At the r²SCAN level, an O atom (bonded to 2 In and 1 Ga; 3.49 Å from the defect) at an O vacancy (charge +2; the missing O was bonded to 2 In and 2 Zn; nearest metals Zn at 2.1 Å, In at 2.3 Å, In at 2.4 Å, Zn at 2.6 Å and Ga at 3.2 Å) in InGaZnO4 with an amorphous structure (remark: such values missed their lab check; a learned potential made the glass) shows a C_Q (e²qQ/h) of ¹⁷O of 5.66 MHz and an asymmetry parameter of the nuclear quadrupole interaction of 0.27.